An O interstitial (Oᵢ) in MgO (#225) (charge +1, spin 1/2, about C2h symmetry, nucleus: Mg with 6 O at 1.94 to 2.17 Å, 1.95 Å from the atom with the most spin, mean of 4 alike) was studied in hybrid DFT (HSE06) (remark: the isotropic part lacks core polarization), where its isotropic ²⁵Mg hyperfine coupling a equals 1.34 MHz and its axial ²⁵Mg hyperfine coupling b (A∥ = a + 2b) equals -0.28 MHz.